First-principles data

According to r2SCAN+rVV10, B8Se12S3I6 (space group P-6c2) has a total magnetic moment per atom of 0.00 Bohr magnetons per atom.

At the r²SCAN level, pyrochlore La2Zr2O7 shows a calculated band gap of 4.56 eV.